DFT results

Within r²SCAN+U, cubic F₆FeKRb₂ (remark: the magnetic order is undecided) is found to have a largest atomic moment of 4.09 μB, a magnetisation of 0.33 T and a lead of parallel spins over the best other order of 0.0 meV per magnetic atom.

MnZn8 [C2/m] was studied in DFT-r2SCAN, where its largest atomic moment equals 3.79 μB, its magnetisation equals 0.00 T, its size of the spin polarisation at Fermi level equals 0.00 % and its lead of parallel spins over the best other order equals -37 meV per magnetic atom.